DFT results

compound  space group  case  method  remark  theoretical energy band gap [eV]
SnZn3S4  P-43m, cubic  -  DFT (r2SCAN)  -  0.6
(0001)-oriented CrCo3 surface  P63/mmc, hexagonal  film thickness 5.9 Å  PBEsol+DMFT  -  0.0
W2C  -  (11-20) film, about 10 Å thick  hybrid DFT (HSE06)  -  0.0
La4Al3InO4  I4mm, tetragonal  -  vdW-DF-C09  -  0.0
Ni5Ge  C2/m, monoclinic  -  DFT (r2SCAN)  -  0.0
CuHg2BS4  I-4  (100) surface, 13.6 Å film  DFT (r2SCAN)  -  0.6
ScPt5Zn4  P4/mmm  (110) surface, 8.2 Å film  r2SCAN+SOC  -  0.0
Ba4Cu4Co2O4SeS3  Amm2, orthorhombic  -  hybrid DFT (HSE06)  doubtful: the cells may be in different spin or electronic states, so their differences needn't come from the stated change  0.9